Calculated properties

Within r2SCAN meta-GGA, YGeS (P4/nmm) is found to have a L* of 76, an a* (CIELAB colour) of 0.00, a CIELAB b* of 21 and a chroma C* of 21.
Within r2SCAN meta-GGA, Zn9Zr2Ca (R-3m) is found to have a magnetization of 0.11 T and a DOS spin polarization at E_F of -5 %.
Ru2WMg (P4/mmm) was studied in r2SCAN meta-GGA, where its calculated band gap with SOC equals 0.00 eV.
Ga2Zn4Ag (P1) was studied in r2SCAN meta-GGA, where its cell volume per atom equals 17 A^3/atom.
Within r2SCAN meta-GGA, GaFe2MoN (P4/mmm) is found to have a V_zz at the Mo nucleus of -12.5 ×10²¹ V/m², an asymmetry parameter η of the Mo EFG tensor of 0.00, a magnitude of the Mo quadrupole coupling constant of 6.66 MHz, a frequency of the uppermost Mo NQR line of 2.00 MHz, a V_zz at the Fe nucleus of -5.38 ×10²¹ V/m² and an asymmetry parameter η of the Fe EFG tensor of 0.15.
Within r²SCAN+U+rVV10, V2KBr8 (C2/m) is found to have an occupation n_3p per K atom of 6.0, an occupied K 3p band centre relative to E_F of -13.24 eV, an occupation n_3d per V atom of 3.5, an occupied V 3d band centre relative to E_F of -2.42 eV, an occupation n_4p per Br atom of 5.4 and an occupied Br 4p band centre relative to E_F of -2.52 eV.
Within r2SCAN meta-GGA, La3PO3 (C2/m) is found to have a V_zz at the P nucleus of 1.85 ×10²¹ V/m² and an asymmetry parameter η of the P EFG tensor of 0.70.
CaLaPt5Ge2 (P4/mmm) was studied in r2SCAN meta-GGA, where its imaginary part of the interband dielectric function at 3 eV equals 11 and its imaginary part of the interband dielectric function at 5 eV equals 8.1.
Within r2SCAN meta-GGA, RbTlSnF6 (P-31c) is found to have an E_above_hull of 36 meV atom⁻¹, a cohesive energy E_c of 3.96 eV/atom, a theoretical density of 5.16 g/cc and an E_form (SOC) of -2.671 eV/atom.
Within r2SCAN meta-GGA, MgLiKO2 (C2/m) is found to have an enthalpy of formation of -2.1 eV/atom.
MoV2Si6 (C222) was studied in r2SCAN meta-GGA, where its DOS at the Fermi level equals 0.39 per eV per atom.
Within r2SCAN meta-GGA, LaIn3 (Pm-3m) (remark: metallic, and in good metals electrons carry most of the heat) is found to have an electronic thermal conductivity from the Wiedemann–Franz law at 300 K of 40 W m⁻¹ K⁻¹, a ratio of bulk modulus to shear modulus of 1.87, a longitudinal sound velocity v_L of 3.57 km/s, a transverse sound velocity of 1.99 km/s, a Debye-averaged speed of sound of 2.22 km/s, a Debye temperature θ_D of 220 K and a κ_min of 0.47 W m⁻¹ K⁻¹. As measured, it has a Debye temperature of 170 K (AuCu3 type, calorimetric, fit to heat capacity over 7-300 K).